{"compound": "PrFeSi2", "space_group": "Cmcm", "method": "DFT (r2SCAN)", "elastic tensor component C44 [GPa]": 78.5, "elastic tensor component C55 [GPa]": 83.4, "elastic tensor component C66 [GPa]": 81.0}
{"compound": "Ba2Sr3LaTe6", "space_group": "C2/m", "method": "r²SCAN+rVV10", "elastic tensor component C44 [GPa]": 41.5, "elastic tensor component C55 [GPa]": 18.4, "elastic tensor component C66 [GPa]": 15.4, "elastic tensor component C15 [GPa]": 11.6, "elastic tensor component C25 [GPa]": -6.5, "elastic tensor component C35 [GPa]": -5.0}
{"compound": "RhPdBi4", "space_group": "P4/mmm", "method": "r²SCAN+rVV10", "elastic tensor component C11 [GPa]": 126, "elastic tensor component C12 [GPa]": 87.9, "elastic tensor component C13 [GPa]": 63.6, "elastic tensor component C33 [GPa]": 143, "elastic tensor component C44 [GPa]": 17.9, "elastic tensor component C66 [GPa]": 41.4}
{"compound": "PdAgGa4", "space_group": "Fddd", "method": "DFT (r2SCAN)", "elastic tensor component C11 [GPa]": 59.8, "elastic tensor component C12 [GPa]": 65.6, "elastic tensor component C13 [GPa]": 70.2, "elastic tensor component C22 [GPa]": 123, "elastic tensor component C23 [GPa]": 79.7, "elastic tensor component C33 [GPa]": 130}
{"compound": "Ag2ZnGeS4", "space_group": "Pmn21", "method": "DFT (r2SCAN)", "elastic tensor component C11 [GPa]": 92.5, "elastic tensor component C12 [GPa]": 46.5, "elastic tensor component C13 [GPa]": 36.2, "elastic tensor component C22 [GPa]": 96.1, "elastic tensor component C23 [GPa]": 54.8, "elastic tensor component C33 [GPa]": 117}
{"compound": "Ti3Ni2Si4", "space_group": "C2/m", "method": "DFT (r2SCAN)", "elastic tensor component C11 [GPa]": 231, "elastic tensor component C12 [GPa]": 150, "elastic tensor component C13 [GPa]": 109, "elastic tensor component C22 [GPa]": 301, "elastic tensor component C23 [GPa]": 109, "elastic tensor component C33 [GPa]": 274}
{"compound": "ordered Hf0.5Ti0.5As", "space_group": "P-3m1", "method": "DFT (r2SCAN)", "elastic tensor component C11 [GPa]": 196, "elastic tensor component C12 [GPa]": 83.1, "elastic tensor component C13 [GPa]": 95.7, "elastic tensor component C33 [GPa]": 220, "elastic tensor component C44 [GPa]": 119, "elastic tensor component C14 [GPa]": -5.3}
{"compound": "LaMgPd2Al", "space_group": "P4/nmm", "method": "DFT (r2SCAN)", "elastic tensor component C11 [GPa]": 111, "elastic tensor component C12 [GPa]": 58.2, "elastic tensor component C13 [GPa]": 74.0, "elastic tensor component C33 [GPa]": 105, "elastic tensor component C44 [GPa]": 20.3, "elastic tensor component C66 [GPa]": 18.4}
{"compound": "SrPdPtIn5", "space_group": "Imm2", "method": "DFT (r2SCAN)", "elastic tensor component C11 [GPa]": 98.7, "elastic tensor component C12 [GPa]": 54.9, "elastic tensor component C13 [GPa]": 37.0, "elastic tensor component C22 [GPa]": 122, "elastic tensor component C23 [GPa]": 60.2, "elastic tensor component C33 [GPa]": 107}
{"compound": "Ca11Al14O32", "space_group": "C2", "method": "DFT (r2SCAN)", "elastic tensor component C11 [GPa]": 161, "elastic tensor component C12 [GPa]": 64.3, "elastic tensor component C13 [GPa]": 68.1, "elastic tensor component C22 [GPa]": 172, "elastic tensor component C23 [GPa]": 58.6, "elastic tensor component C33 [GPa]": 165}
{"compound": "Er6NiI10", "space_group": "P-1", "method": "r²SCAN+rVV10", "elastic tensor component C24 [GPa]": -2.0, "elastic tensor component C25 [GPa]": -1.2, "elastic tensor component C26 [GPa]": -4.2, "elastic tensor component C34 [GPa]": -5.1, "elastic tensor component C35 [GPa]": -2.8, "elastic tensor component C36 [GPa]": -0.4}
{"compound": "Ca2Ni5Si4", "space_group": "Fmmm", "method": "DFT (r2SCAN)", "elastic tensor component C11 [GPa]": 189, "elastic tensor component C12 [GPa]": 67.4, "elastic tensor component C13 [GPa]": 129, "elastic tensor component C22 [GPa]": 135, "elastic tensor component C23 [GPa]": 84.8, "elastic tensor component C33 [GPa]": 183}
{"compound": "Cs2KFe(CN)6", "space_group": "P21/c", "method": "DFT (r2SCAN)", "elastic tensor component C44 [GPa]": 5.1, "elastic tensor component C55 [GPa]": 3.5, "elastic tensor component C66 [GPa]": 8.0, "elastic tensor component C15 [GPa]": 0.4, "elastic tensor component C25 [GPa]": 0.1, "elastic tensor component C35 [GPa]": 1.6}
{"compound": "C13H12O3", "space_group": "P21", "method": "r²SCAN+rVV10", "elastic tensor component C44 [GPa]": 5.8, "elastic tensor component C55 [GPa]": 8.6, "elastic tensor component C66 [GPa]": 5.3, "elastic tensor component C15 [GPa]": 6.4, "elastic tensor component C25 [GPa]": -0.1, "elastic tensor component C35 [GPa]": 3.0}
{"compound": "RuIrTe4", "space_group": "P2/m", "method": "DFT (r2SCAN)", "elastic tensor component C11 [GPa]": 160, "elastic tensor component C12 [GPa]": 88.1, "elastic tensor component C13 [GPa]": 75.9, "elastic tensor component C22 [GPa]": 200, "elastic tensor component C23 [GPa]": 62.1, "elastic tensor component C33 [GPa]": 216}
{"compound": "Ti3AuC", "space_group": "Cmcm", "method": "DFT (r2SCAN)", "elastic tensor component C44 [GPa]": 95.9, "elastic tensor component C55 [GPa]": 88.9, "elastic tensor component C66 [GPa]": 66.3}